Simulation summary

OH-terminated amorphous SiO₂ (4.1 OH nm⁻²), reaction APTES → SiC9H23NO3(H)* (in which the surface's O-H bond parts, with what it took from the surface in brackets; APTES = (3-aminopropyl)triethoxysilane), surface cell area 1.45 nm², p = 10 Pa by transition-state theory on r2SCAN+rVV10 (remark: this method missed its lab check on sticking probabilities; no saddle was found; one patch of a glass that a learned potential made; the product can fall back, so it assumes a further step that takes 1 s; the slab has a lower form) → log10 of the net rate per site in s⁻¹ at 150 °C, ignoring competing reactions 4.0, log10 of the net rate per site in s⁻¹ at 250 °C, ignoring competing reactions 0.2, log10 of the net rate per site in s⁻¹ at 350 °C, ignoring competing reactions -2.7, log10 of the net rate per site in s⁻¹ at 450 °C, ignoring competing reactions -4.8
amorphous Al2O3 with 7.2 OH per nm², reaction Mo(CO)6 → Mo(CO)5* + CO at a full inhibitor layer of 2,2,6,6-tetramethyl-3,5-heptanedione (enol) (bound by Hthd + OH* → C11H19O2* + H2O; 1.8 per nm²), less one molecule per cell,, 1.11 nm² cell, gas at 10 Pa by transition-state theory on ωB97M-V//r2SCAN+rVV10 (remark: not checked against measurements; one patch of a glass that a learned potential made; the slab has a lower form; with estimated vibrations) → log10 of the net rate per site in s⁻¹ at 150 °C, ignoring competing reactions -6.7, log10 of the net rate per site in s⁻¹ at 250 °C, ignoring competing reactions -5.5, log10 of the net rate per site in s⁻¹ at 350 °C, ignoring competing reactions -4.8
amorphous Si3N4 with 4.3 NH2 and 4.3 NH per nm², reaction Mo(C6H6)2 → Mo(C6H6)* + C6H6 at a full inhibitor layer of acetylacetone (enol) (bound by Hacac + NH2* → C5H7O2* + NH3; 3.4 per nm²), less one molecule per cell,, 1.16 nm² cell, gas at 10 Pa by transition-state theory on rev-vdW-DF2//r2SCAN+rVV10 (remark: not checked against measurements; a structure isn't fully relaxed; an unconfirmed saddle; an upper limit; assumes that the by-product leaves freely; its edge-sharing tetrahedra may be unusually reactive; one patch of a glass that a learned potential made; the final products' energy is unknown; the slab has a lower form; with estimated vibrations) → log10 of the net rate per site in s⁻¹ at 150 °C, ignoring competing reactions -22.0, log10 of the net rate per site in s⁻¹ at 250 °C, ignoring competing reactions -17.8, log10 of the net rate per site in s⁻¹ at 350 °C, ignoring competing reactions -15.0
bare W(110) slab, reaction AlMe2(OiPr) → AlC4H10O* + CH3* (AlMe2(OiPr) = isopropoxodimethylaluminium) at a full inhibitor layer of bis(dimethylamino)dimethylsilane (bound by SiMe2(NMe2)2 → SiC4H12N* + C2H6N*; 1.3 per nm²), less one molecule per cell,, surface cell area 1.48 nm², p = 10 Pa by transition-state theory on r2SCAN+rVV10 (remark: not checked against measurements; the product can fall back, so it assumes a further step that takes 1 s; with estimated vibrations) → log10 of the net rate per site in s⁻¹ at 150 °C, ignoring competing reactions 3.6, log10 of the net rate per site in s⁻¹ at 250 °C, ignoring competing reactions 3.0, log10 of the net rate per site in s⁻¹ at 350 °C, ignoring competing reactions 2.5